Computed values

GW (G₀W₀@r²SCAN) run on orthorhombic Al2Ca5Sb6 (Pbam), start: r²SCAN finished: calculated band gap = 0.83 eV; vs measured: band gap 0.5 eV
r²SCAN run on monoclinic Cd3I3P (Pm) finished: calculated band gap = 1.82 eV
HSE run on AgAlSiTe4 (I-4) finished: calculated band gap = 1.91 eV
HSE run on monoclinic MgN2Ti (P2/c) finished: calculated band gap = 1.36 eV
DD-r²SCANH with spin-orbit coupling run on monoclinic CaO4Zn3 (Cm) finished: calculated band gap = 4.00 eV
r²SCAN+rVV10 run on orthorhombic Br3CsZn (Pnma) finished: calculated band gap = 4.09 eV
DD-RSH-CAM with spin-orbit coupling run on orthorhombic AsBr2Li5Se4 (Amm2) finished: calculated band gap = 2.94 eV
HSE run on monoclinic NaSb (P21/c) finished: calculated band gap = 0.91 eV; vs measured: band gap 0.8 eV (monoclinic, approximate)